According to MACE-MPA-0 (machine-learned potential), CsAlS2 (space group C2/c) (+2.4% uniaxial strain along [010]) has a volume of 32.7 A^3/atom. According to MS1, Nb3Si5As (space group C2, #5) has a D(E) averaged from about 0.2 eV below to about 0.2 eV above EF of 0.300 states/eV per atom. At the MACE-MPA-0 (machine-learned potential) level, Cu2Ta3 (space group P-3m1, #164) shows a volume of 16.5 A^3/atom. At the HSE06 level, YCu2Al3 (space group P6/mmm) (+4.5% shear strain between [0001] and [11-20]) shows a computed bandgap of 0.00 eV.